Co in P63/mmc, (6-1-50) surface, unreconstructed, terrace ending in a close pair of planes, vicinal to (10-10), second lowest-energy edge termination in PBEsol, whose least coordinated atom is Co with 5 neighbours by r²SCAN+rVV10 on rescaled PBEsol geometries (remark: not checked against measurements; a single point with large forces left, so relaxing it would change the energy) => surface energy 2.9 J m-2; vs expt.: Co (Fm-3m): mean surface energy = 2.282 J/m² (high temperature, near melting point)
Cu$_2$O in #224, (Cl$_{O}$ + H$_{i}$) complex, q = -2 by r²SCAN (remark: such values missed their lab check, which had only other elements) => initial-state chemical shift of the copper 2p binding energy for one atom 1.1 Å from the centre of the defect, referenced to the perfect lattice -1.47 eV, initial-state chemical shift of the copper 2p binding energy for one atom 1.5 Å from the centre of the defect, referenced to the perfect lattice -1.07 eV, Cu 2p binding energy shift from the defect-free crystal in the initial-state approximation, for one atom 2.8 Å from the defect centre (lower value of 2 site types at this distance) -1.34 eV, Cu 2p BE(defective) − BE(pristine), initial state only, single atom, higher-valued of 2 kinds of site at 2.8 Å from the defect centre -1.07 eV, Cu 2p binding energy shift from the defect-free crystal in the initial-state approximation, for one atom 2.9 Å from the defect centre (lower value of 2 site types at this distance) -1.34 eV, Cu 2p BE(defective) − BE(pristine), initial state only, single atom, higher-valued of 2 kinds of site at 2.9 Å from the defect centre -1.04 eV
Ca-doped polar orthorhombic (Pca2_1) Hf$_{0.5}$Zr$_{0.5}$O$_2$ with Ca on 3.12% of cation sites, compensating vacancies on 1.56% and uncompensated vacancies on 1.56% of the O sites, σ = 0, Zr$_{16}$Hf$_{15}$CaO$_{62}$ SQS (one configuration), monodomain, direction 1 = longest axis, direction 3 = +P defined from the fluorite structure by DFT-LDA (remark: not checked against measurements) => stiffness coefficient C11 393 GPa, stiffness coefficient C22 397 GPa, stiffness coefficient C33 386 GPa, stiffness coefficient C23 140 GPa, stiffness coefficient C13 134 GPa, stiffness coefficient C12 164 GPa
gas-phase silylation Ni(acac)2 + SiH$_2$Cl$_2$ → Ni(SiHCl$_2$)(acac) + Hacac, Hacac: acetylacetone (enol), acac: acetylacetonate by transition-state theory with Eckart tunneling on r²SCAN-D4//ωB97X-D3(BJ) (remark: not checked against measurements; a ground state's spin is unsure; needs a change of spin, so may be far slower) => log10 of the triplet-channel high-pressure limiting rate coefficient in cm³ molecule⁻¹ s⁻¹ at 100 °C -28.9, log10 of the triplet-channel high-pressure limiting rate coefficient in cm³ molecule⁻¹ s⁻¹ at 200 °C -26.1, log10 of the triplet-channel high-pressure limiting rate coefficient in cm³ molecule⁻¹ s⁻¹ at 300 °C -24.2, log10 of the triplet-channel high-pressure limiting rate coefficient in cm³ molecule⁻¹ s⁻¹ at 400 °C -22.8